First-principles data

* SiO2 on Si(001) (model 3), Si atom (bonded to 1 O at 1.64 Å and 3 Si at 2.30 to 2.37 Å; bonded to the added O; 0.8 Å into the Si from the interface) at a Si dangling bond (backed by three Si, a centre of the Pb family) with added OH (charge 0; 0.3 Å into the Si from the interface) in a stack: HSE06 ΔSCF (remark: atoms' shifts narrowly missed their lab check; one small model of the interface; includes a wider rearrangement of the stack; atoms move off their sites; the frozen core made Si's shifts 12% too large in test molecules) Si 2p BE shift vs. the same atom without the defect 0.55 eV
* Si (silicon), scandium on a lattice site, charge -1, atom: Si with 3 Si at 2.32 Å and 1 Sc at 2.60 Å, 2.6 Å from the defect: HSE06 ΔSCF on r2SCAN geometries (remark: such values missed their lab check; one k-point can split like atoms by about 0.3 eV; the frozen core may make Si's shifts 10 to 20% too large) ΔBE(Si 2p) vs. defect-free bulk -1.22 eV